Calculated properties

| compound | space group | case | functional | remark | isotropic hyperfine coupling constant of ¹⁷⁷Hf [MHz] | axial part (A∥ − A_iso)/2 of the ¹⁷⁷Hf hyperfine tensor [MHz] |
|---|---|---|---|---|---|---|
| monoclinic HfO2 | P21/c | Be on Hf's site, charge -1, spin 1/2, about C1 symmetry, nucleus: Hf with 7 O at 2.02 to 2.34 Å, 2.11 Å from the atom with the most spin | PBEsol on HSE06 geometries | this charge is never the stable one; the isotropic part lacks core polarization | -23.3 | 1.96 |